- AlCl3 on α-cristobalite SiO2 (101) with 4.9 F per square nanometre, coverage 0.61 per nm², intact: RPBE-D3//r2SCAN+rVV10 (remark: not checked against measurements; counts from the monomer, though the vapour can be largely dimers) adsorption energy (negative if bound) -0.49 eV
- SiMe3(OH) adsorbed on Si(100)-(2×1), with one Cl on each dimer atom, coverage 0.85 per nm², intact: RPBE-D3//r2SCAN+rVV10 (remark: not checked against measurements) adsorption energy (negative if bound) -0.31 eV